DFT results

parallel WSi₂N₄ bilayer sliding from AbBcBbA BcCaCcB to AbBcBbA CaAbAaC stacking, +4% in-plane biaxial strain, sites labeled bottom to top, uppercase for anions and lowercase for cations | rev-vdW-DF2 (remark: not checked against measurements; this method probably binds layers somewhat too strongly) | interlayer binding energy: 23.72 meV/Å² | sliding barrier: 16.21 meV per unit cell | sliding barrier per area: 2.045 meV/Å²
N₅Ta₄ in #87, Ir_Ta center, rich limits from the elemental reference phases or the onset of spontaneous vacancy formation, neglecting secondary compound phases | RPBE on r2SCAN geometries (remark: not checked against measurements) | solution energy (Ta-rich, Ir from bulk Ir): 5.16 eV | solution energy (N-rich, Ir from bulk Ir): 3.39 eV